Calculated properties

| compound | system | theory | remark | result |
|---|---|---|---|---|
| (001) face of silicon (2×1 structure, rest of the surface covered with H) | band of the Si-Cl stretch of Cl bonded to Si (the lower in wavenumber of 2 such; 2 modes per cell) at the reacting site after the step SiH2Cl2(g) → SiH2Cl* + Cl* (at the two atoms of one dimer (bare Si and bare C)), 2.4 nm² supercell | r2SCAN+rVV10 | the product may have lower forms | mean internuclear distance r of the bonds taking part in the stretch 2.061 Å; Cartesian IFC between the bonded atoms in the bond direction 14.2 eV/Å² |
| amorphous SiO₂ with 4.1 OH/nm² | band of the C-C stretch of CH3 bonded to C (mixed with the wag of CH2 bonded to C and Si; one mode per cell) at the reacting site after the step O-H* + Si(nPr)Cl3 → O-Si(nPr)Cl2* + HCl, 1.5 nm² supercell | rev-vdW-DF2 | one small patch, and a learned potential made the glass; the product may have lower forms | mean internuclear distance r of the bonds taking part in the stretch 1.528 Å |